Computed values

With r2SCAN+rVV10, we obtain for CoPtTe4 in C2/m, no. 12 a NN Co–Te separation of 2.54 angstrom and a NN Pt–Te separation of 2.67 angstrom.
Calculations on As4HfNiPd3Ti2 in Pm, no. 6 with r2SCAN meta-GGA yield a NN Ni–As separation of 2.32 angstrom, a NN Pd–As separation of 2.42 angstrom, a NN Ti–As separation of 2.52 angstrom and a NN Hf–As separation of 2.73 angstrom.